Simulation summary

As2 Ga2 In1 N1 (P3m1) by PET-OMAD-S (machine-learned potential) -> elastic constant C44 27.72 GPa
HfTa2NbC4 (I4/mmm) by PET-MAD-S 1.6 (machine-learned potential) -> elastic constant C44 113.1 GPa